r2SCAN run on cubic Hf3Al3N (Fd-3m, cubic) finished: NN Hf–N separation = 2.26 Å, nearest-neighbour Al–Al distance = 2.64 Å
r2SCAN run on La6FeAg2 (P21/c) finished: NN La–Fe separation = 2.62 Å, NN La–Ag separation = 3.15 Å
r2SCAN run on trigonal TiNbCP (P-3m1, trigonal) finished: NN Ti–C separation = 2.20 Å, NN Nb–C separation = 2.21 Å, NN Ti–P separation = 2.52 Å
r2SCAN run on tetragonal Rh3ZnIn2 (P4/mmm, tetragonal) finished: NN Rh–Zn separation = 2.64 Å, NN Rh–In separation = 2.73 Å
r²SCAN+rVV10 run on cubic Fr2KSbBr6 (Fm-3m, cubic) finished: NN Sb–Br separation = 2.78 Å, NN K–Br separation = 3.06 Å, NN Fr–Br separation = 4.13 Å
r²SCAN+rVV10 run on orthorhombic Rb5H4Cl (Immm, orthorhombic) finished: NN Rb–H separation = 2.94 Å, NN Rb–Cl separation = 3.10 Å
r²SCAN+U run on CdCr2PaO8 (I-4m2) finished: NN Cr–O separation = 1.70 Å, NN Pa–O separation = 2.18 Å, NN Cd–O separation = 2.29 Å
r²SCAN+rVV10 run on monoclinic C14H10N2 (P21/c, monoclinic) finished: NN H–N separation = 1.01 Å, NN C–H separation = 1.08 Å, NN C–N separation = 1.38 Å, nearest-neighbour C–C distance = 1.39 Å
r2SCAN run on hexagonal Mg2CoGe (P63/mmc, hexagonal) finished: NN Co–Ge separation = 2.37 Å, NN Mg–Ge separation = 2.78 Å
r2SCAN run on Fe2CoPt5 (Pbam) finished: NN Fe–Pt separation = 2.63 Å, NN Co–Pt separation = 2.66 Å
r2SCAN run on Y2Pd4AlSn3 (P-4m2) finished: NN Pd–Sn separation = 2.57 Å, NN Pd–Al separation = 2.60 Å, NN Y–Pd separation = 3.34 Å
r2SCAN run on monoclinic Y2Sc4Ni3C3 (C2/c, monoclinic) finished: NN Sc–C separation = 2.25 Å, NN Y–C separation = 2.47 Å, NN Sc–Ni separation = 2.64 Å